BaSc2Te4 (space group Pnma, #62), Sc interstitial (Sc_i) by HSE06 hybrid DFT (remark: further charges may be stable) -> transition level above valence band (+3/+2) 0.36 eV, transition level below conduction band (+3/+2) 0.68 eV, transition level above valence band (+2/+1) 1.00 eV, transition level below conduction band (+2/+1) 0.04 eV
zinc-blende aluminum arsenide, Cu_i migration, q=+1 by RPA+ on r2SCAN's orbitals -> migration barrier (in all three dimensions) 0.38 eV
beta-dicalcium silicate (space group P21/c, #14), O interstitial (O_i) by r2SCAN with HSE06 band edges (remark: further charges may be stable) -> unpaired electrons (charge 0) 0.00, unpaired electrons (charge -1) 1, unpaired electrons (charge -2) 0.00
Ba3Sn2P4 (space group P21/c), Sn vacancy, site 4e at 0.35 0.62 0.41, in the growth that favours it most by r2SCAN+rVV10 with HSE06 band edges (remark: further charges may be stable) -> formation energy with Fermi level in mid gap 1.56 eV